First-principles data

compound & space group & system & functional & remark & result \\
\hline
Rh6Zn5B(001) surface & Immm & slab thickness = 18.4 Å & MACE-MPA-0 (machine-learned potential) & - & specific surface energy 1.5 J/m² \\
Al2InSb3 & Cmc21 & - & DFT-LDA & doubtful: it includes the strain energy of another functional's geometry & heat of formation -0.1 eV atom⁻¹ \\
Rb2SnBr5Cl & I4mm & - & DFT (r2SCAN) & - & volume per atom 34 Å3/atom \\
ordered Cd0.8Zn0.2Se0.2Te0.8 & R3m & - & Stillinger-Weber (force field) & - & C44 18.86 GPa; polycrystalline Poisson's ratio ν (Hill average) 0.300; polycrystalline P-wave velocity 3.610 km s⁻¹; S-wave velocity of the polycrystalline material 1.929 km s⁻¹; Debye characteristic temperature from elastic data 203.2 K \\
CoNi5(101) surface & P4/mmm & slab thickness = 11.9 Å & DFT (r2SCAN) & - & mean NN distance 2.405 Å; geometric slab thickness excluding atomic radii 10.95 Å; separation of the closest pair of atoms 2.343 Å \\
WSTe & P63mc & - & HSE06@PBE & - & calculated band gap Eg 1.0 eV \\
Fe2Co3Ni3B4 & Amm2 & - & DFT (r2SCAN) & doubtful: it includes the strain energy of another functional's geometry & Co5Ni3B4–Fe5Ni3B4 mixing energy (Amm2 endmembers as reference) -4.838 meV/atom \\
Sc6ZnTe2(10-10) surface & P-62m & slab thickness = 6.7 Å & r2SCAN+SOC & - & E_vac − EF 3.2 eV \\